1. VWC2 [P-6m2]: DFT (PBEsol) DOS at the Fermi level 0.530 states/eV per atom, average band velocity magnitude at E_F 4.735 10⁵ m/s
2. SiTi [Fm-3m], -0.5% biaxial strain in the (001) plane: DFT (PBE) DOS at the Fermi level 0.277 states/eV per atom, average band velocity magnitude at E_F 3.179 10⁵ m/s, E_strain 1.066 meV per atom, average in-plane normal stress (+ tensile, − compressive) -1.473 GPa
3. tetragonal Pt3FePd4 [I4/mmm, No. 139]: DFT (PBEsol) (remark: doubtful) DOS at the Fermi level 1.280 states/eV per atom, spin polarization around the Fermi energy -18.92 %
4. InAlSn4O2 [P-6m2]: rVV10 DOS at the Fermi level 0.426 states/eV per atom
5. MoP [P63/mmc], +1.5% uniaxial strain along [1-100]: DFT (PBEsol) (remark: doubtful) DOS at the Fermi level 0.457 states/eV per atom
6. monoclinic Pd3PtGe2Ga2 [Pm, No. 6]: vdW-DF DOS at the Fermi level 0.280 states/eV per atom
7. InBNSb [P3m1], +0.75% biaxial strain in the (11-20) plane: DFT (r2SCAN) DOS at the Fermi level 0.138 states/eV per atom
8. WC-type NbN [P-6m2]: DFT (LDA) DOS at the Fermi level 0.118 states/eV per atom
9. cubic Ag2O [Fm-3m, No. 225], on the lattice of Na2O: DFT (PBE) DOS at the Fermi level 0.667 states/eV per atom, average band velocity magnitude at E_F 0.972 10⁵ m/s, elastic tensor component C11 200.5 GPa, elastic tensor component C12 105.6 GPa, elastic tensor component C44 -9.78 GPa
10. monoclinic Ni4GeSi3 [Pm, No. 6], at 8 GPa: DFT (PBE) (remark: doubtful) DOS at the Fermi level 0.239 states/eV per atom
11. rhombohedral PtCoSi2Ge2 [R-3m, No. 166]: DFT (PBEsol) DOS at the Fermi level 0.234 states/eV per atom
12. tetragonal WSeO6 [P4/mmm, No. 123], at 3 GPa: DFT (PBEsol) DOS at the Fermi level 0.241 states/eV per atom